Li atom dissolved interstitially in amorphous W64B20N16, largest-void insertion with ionic relaxation, mean of the per-site values; PBEsol on r2SCAN geometries (remark: not checked against measurements; a learned potential made the glass; the glass settled further at some sites); E_sol (ref. bulk Li) -0.41 eV
ZrB2 (zirconium boride) in P6/mmm, added Fe atom, kick-out configuration on an B site; PBEsol on r2SCAN geometries; magnetic moment on the Fe atom 0 μB
hexagonal La2O3, Bi-on-La substitution (Bi_La), charge -2, atom: O with 3 La at 2.26 to 2.34 Å, 3.4 Å from the defect; r2SCAN ΔSCF (remark: such values missed their lab check; metastable, as the same atoms form a lower defect); O 1s binding energy shift with respect to the corresponding site in the pristine bulk -0.66 eV; O 1s binding energy minus its site-averaged value in the defect-free lattice -0.53 eV; O 1s initial-state CLS vs. the equivalent site in defect-free bulk -0.59 eV; final-state contribution to the O 1s core-level shift relative to the same site in the perfect crystal -0.07 eV
fully CH3-functionalized Si(111), one CH3 per top-layer atom, O atom (in HO2Ru; bonded to Ru, and to 2 Si of the surface) of reacted RuO4 (split into HORu (with H from the slab, on C) and 3 × O (on Si)), adsorbate coverage of 0.87 per nm²; PBEsol ΔSCF on r2SCAN+rVV10 geometries (remark: not checked against measurements; other products may be lower); O 1s core-electron binding energy shift (ΔCEBE) relative to O bound to Ru in an isolated RuO4 molecule -3.53 eV